Hf₄NbN₄ (I4/m, #87), neutral Hᵢ defect, 36-atom simulation cell by r²SCAN -> largest atomic shift in the host crystal 0.042 Å
TiVO₄(110) surface (C222₁, #20), 13.8 Å thick by HSEsol -> electron affinity 4.64 eV
orthorhombic LaVO₃, Br_O defect (5-fold site), on 1 of 24 sublattice sites by vdW-DF-cx (remark: not the ground state) -> near-Fermi-level density of states (DOS, window half-width ≈ 0.4 eV) 0.461 states/eV per atom, spin polarization around the Fermi energy 89.16 %, net spin magnetic moment per cell 16.99 μB, maximum spin magnetic moment on a single atom 1.816 μB
D019 WIr₃, Rh_Ir defect, on 1 of 18 sublattice sites by GGA-PBEsol -> near-Fermi-level density of states (DOS, window half-width ≈ 0.4 eV) 0.561 states/eV per atom
In₃GaPAs₃(010) surface (Cm, #8), 6.3 Å thick by HSEsol -> calculated band gap Eg 0.99 eV
Nb₂Se₃Te (P6̄m2, #187), neutral Te_Se defect (site 1 of 3), 36-atom simulation cell by r2SCAN+SOC -> near-Fermi-level density of states (DOS, window half-width ≈ 0.4 eV) 0.764 states/eV per atom
SrMgIn₃(100) surface (I4̄m2, #119), 7.0 Å thick by SCAN+rVV10 -> calculated band gap Eg 0.00 eV
Zr₄PtGa (P4/mcc, #124) by AM05 -> calculated band gap Eg 0.00 eV
AlB2-type YSi₂ by LAK -> near-Fermi-level density of states (DOS, window half-width ≈ 0.4 eV) 0.497 states/eV per atom
In₃Te(112̄0) surface (R3̄m, #166), 8.2 Å thick by TM -> electron work function 3.97 eV
Ca₂RuZn₃ (R3̄m, #166), Sr_Ca defect, on 1 of 8 sublattice sites by HSE -> near-Fermi-level density of states (DOS, window half-width ≈ 0.4 eV) 0.414 states/eV per atom
YB₆ (Pm3̄m, #221), W_Y defect, on 1 of 4 sublattice sites by WC (remark: doubtful: it includes the strain energy of another functional's geometry) -> ΔE_sub 5.70 eV
CuAl₂O₄ (I4₁/amd, #141), Au_Cu defect, on 1 of 4 sublattice sites by GGA-PBEsol -> near-Fermi-level density of states (DOS, window half-width ≈ 0.4 eV) 0.506 states/eV per atom, spin polarization around the Fermi energy -51.61 %, net spin magnetic moment per cell 3.825 μB, maximum spin magnetic moment on a single atom 0.644 μB
Na2Sc2TiSn3O12 (R3) by HSE -> calculated band gap Eg 4.63 eV
Zr₃SnTe₈ (P6₃mc, #186), neutral Snᵢ defect, 24-atom simulation cell by r²SCAN -> near-Fermi-level density of states (DOS, window half-width ≈ 0.4 eV) 0.282 states/eV per atom
Pd₃In (Pm3̄m, #221), Mo_In defect, on 1 of 8 sublattice sites by TM -> near-Fermi-level density of states (DOS, window half-width ≈ 0.4 eV) 0.622 states/eV per atom